First-principles data

According to HSE06 on r²SCAN+rVV10 geometries, wurtzite Al₀.₆₇Sc₀.₃₃N doped with 16.7% Ga on the cation sites (zero stress, single Al₂₄Sc₁₆Ga₈N₄₈ SQS, homogeneous polarization switching via the nonpolar h-BN-like phase) (remark: not checked against measurements) has a switching barrier of 121.5 meV per formula unit. According to HSE06 on r²SCAN+rVV10 geometries, polar orthorhombic (Pca21) ZrO₂ with Ga on 12.5% of the cation sites and F on 6.25% of the anion sites (zero external stress, single Zr₂₈Ga₄O₆₀F₄ SQS cell, concerted ferroelectric switching via tetragonal geometry) (remark: not checked against measurements) has a switching barrier of 38.6 meV per formula unit.